Crystal & Case & Functional & q$_{Bader}$ of the reacting Ru atom at the transition state [e] & q$_{Bader}$ of the reacting O atom at the transition state [e] \\
\hline
Ru(0001), with a quarter layer of O in hcp hollows (2×2) & reaction H2 → H* + H* (with one H going to the surface's O), 1.01 nm² cell & r²SCAN+rVV10 & 0.06 & -1.01 \\